Crystal  System  Functional  Remark  Result
GdScO$_3$ in its perovskite form  (111) epilayer, in-plane strain 0%, space group P21/c, pseudocubic a ≤ b ≤ c, monodomain, strain clamped, T = 0 K  r²SCAN+rVV10 with PBEsol's Born charges and ε∞  not checked against measurements; functionals give different space groups  lowest principal static permittivity 22.8; middle principal static permittivity 29.1; highest principal static permittivity 31.5
PtSSe-over-ZrS$_2$ heterostructure (S-Pt-Se upward) with a top-layer displacement of 7/12 along the long cell diagonal relative to AbC CbA stacking  bottom-up stacking notation with anions in capitals, lattice-matched by strain, the AbC AcB registry lies at 1/3  r²SCAN+rVV10  not checked against measurements  energy relative to AbC AcB stacking 17.09 meV per unit cell; interlayer spacing between the facing atomic planes 3.059 Å; electrostatic potential step (vacuum above minus below) 616.7 mV